1. Ru(CH2CHCHCH2)(CO)3* + O* → Ru(CH2CHCHCH2)(CO)2* + CO2* step on the (0001) surface of Ru: optB88-vdW//rev-vdW-DF2 (remark: the same calculation in rev-vdW-DF2 missed its lab check; the saddle is only one stage's, and another may be higher; DFT didn't follow the whole path) activation barrier from the separately adsorbed reactants 2.21 eV